* tetragonal CdZnSe2 in No. 122: r²SCAN+rVV10 bulk over shear modulus 2.90, longitudinal sound speed 4.00 km/s, transverse sound speed 1.94 km/s, mean sound speed 2.18 km/s, Debye temperature 222 K, minimum lattice thermal conductivity 0.51 W/(m K)
* triclinic RaLuFe4O7 in No. 1: r²SCAN+U nearest neighbours (Fe–O) 1.90 Å, nearest neighbours (Lu–O) 2.19 Å, nearest neighbours (Ra–O) 2.81 Å
* tetragonal Y2Ni4ZnSi3 in No. 115: r²SCAN permittivity at 633 nm (ε1) -2.8, permittivity at 633 nm (ε2) 14
* trigonal NaPbMgCl6 in No. 163: HSE06 theoretical band gap 0.73 eV
* triclinic KAlSi3O8 in No. 2: r²SCAN r2SCAN gap without the coupling 5.73 eV
* cubic ScAg2Zn in No. 216: r²SCAN mean Bader charge (Sc) 1.55 e, mean Bader charge (Ag) -0.61 e, mean Bader charge (Zn) -0.34 e
* orthorhombic Rb2LiNd(BO3)2 in No. 57: r²SCAN mean electron effective mass 0.51 m_e
* Cu3TiTe2S2 in Cmm2: r²SCAN mean Bader charge (Cu) 0.34 e, mean Bader charge (Ti) 1.56 e, mean Bader charge (Te) -0.40 e, mean Bader charge (S) -0.88 e
* tetragonal LaIrPdGa2 in No. 129: r²SCAN volume 19.3 Å³/atom
* La3Ir2 in R-3: r²SCAN interband ε2 (3 eV) 16, interband ε2 (5 eV) 8.4
* monoclinic Y4CuBi in No. 11: r²SCAN magnetisation 0.12 T, spin polarisation at Fermi level 17 %
* Co3MnSe4 in P-43m: r²SCAN energy above hull 66 meV/atom, cohesive energy 3.84 eV/atom, density 5.30 g/cm³
* monoclinic LiTlSnF4 in No. 11: r²SCAN theoretical least direct gap with spin-orbit coupling 3.23 eV
* monoclinic Na2PbNpS4 in No. 10: r²SCAN formation energy -1.46 eV/atom
* HfPtAu in I4mm: r²SCAN formation energy -0.97 eV/atom
* monoclinic YZnGa3 in No. 5: r²SCAN unscreened plasma energy of free electrons 3.61 eV, least unscreened plasma energy over polarisations 3.31 eV, lowest plasmon 14.03 eV, plasmonic quality −ε1/ε2 at 633 nm 0.08, sunlight absorbed by an opaque piece 38 %, daylight through a 10 nm film 16 %
* tetragonal Hf2TaAg in No. 123: r²SCAN nearest neighbours (Hf–Ta) 2.98 Å, nearest neighbours (Hf–Ag) 3.01 Å
* Li2PaTaO6 in P21/c: r²SCAN shifted to the HSE06 gap refractive index at 589 nm (at 6° from a) 2.08, refractive index at 589 nm (nearly perpendicular to the ab plane) 2.09, refractive index at 589 nm (along b) 2.11
* rhombohedral Pb4FeSb3O13 in No. 160: r²SCAN+U sizes of spin moments (with spin-orbit coupling, Fe) 4.05 μB
* hexagonal Sr4Zn3F14 in No. 189: r²SCAN distance to the next valence band 0.00 eV
* monoclinic Zr2Pd2P3 in No. 12: r²SCAN electrons per atom (filled shells, Zr 4d) 3.1, band centre from the Fermi level (filled shells, Zr 4d) -3.10 eV, electrons per atom (filled shells, Pd 4d) 9.2, band centre from the Fermi level (filled shells, Pd 4d) -4.02 eV, electrons per atom (filled shells, P 3p) 3.7, band centre from the Fermi level (filled shells, P 3p) -4.35 eV
* monoclinic NaTl3Pa2S6 in No. 12: r²SCAN+rVV10 electrons per atom (filled shells, Tl 6s) 1.9, band centre from the Fermi level (filled shells, Tl 6s) -5.71 eV, electrons per atom (filled shells, Tl 6p) 0.9, electrons per atom (filled shells, Pa 6d) 2.6, electrons per atom (filled shells, Pa 5f) 1.7, band centre from the Fermi level (filled shells, Pa 5f) -1.82 eV
* orthorhombic V3Fe4Al in No. 47: r²SCAN states at the Fermi level 0.95 per eV per atom
* orthorhombic potassium lanthanum tetrafluoride in No. 62: r²SCAN electrons per atom (filled shells, F 2p) 5.6, band centre from the valence band top (filled shells, F 2p) -1.01 eV
* triclinic FeCo7Rh2 in No. 2: r²SCAN site moments (Fe) 3.05 μB, site moments (Rh) 0.83 μB
* V4Mo2Al3C3 in C2/c: r²SCAN plasma frequency 3.74 eV, rms Fermi velocity 3.82 ×10⁵ m/s, resistivity times mean free path 13.9 ×10⁻¹⁶ Ω m², lowest plasma frequency 2.39 eV, highest plasma frequency 4.26 eV, resistivity times mean free path along best axis 11.0 ×10⁻¹⁶ Ω m²
* rhombohedral BaCaAg4In2 in No. 166: r²SCAN resistivity times mean free path along worst axis 32.2 ×10⁻¹⁶ Ω m²
* CoIrPd in I4mm: r²SCAN formation energy 0.09 eV/atom
* tetragonal Sc5Mg2Hf in No. 139: r²SCAN bulk modulus 57 GPa
* monoclinic Bi2MgO4 in No. 12: r²SCAN elastic constant (C11) 106 GPa, elastic constant (C12) 15.0 GPa, elastic constant (C13) 33.0 GPa, elastic constant (C22) 177 GPa, elastic constant (C23) 43.1 GPa, elastic constant (C33) 87.3 GPa
* monoclinic SrMgI4 in No. 10: r²SCAN+rVV10 hole density of states mass 1.4 m_e, effective density of valence states at 300 K 4.3e+19 per cm³, distance to the next valence band 0.10 eV
* monoclinic CsRbNa2I4 in No. 10: r²SCAN shifted to the HSE06 gap+SOC refractive index at long wavelengths 1.78, electronic permittivity 3.17, refractive index at 589 nm 1.83, birefringence at long wavelengths 0.014, birefringence at 589 nm 0.016, Abbe number 25